Computed values

[r2SCAN+rVV10//rev-vdW-DF2] Ta((CH3)3CN)(N(CH3)2)3 adsorbed on N-terminated ε-TaN(10-11) (remark: the same calculation in rev-vdW-DF2 missed its lab check; some starts fell apart, so it may be short-lived): adsorption energy (negative values indicate binding) = -4.59 eV, formation energy taking Ta(s), CH4(g), NH3(g) and H2(g) as the reference states = 4.28 eV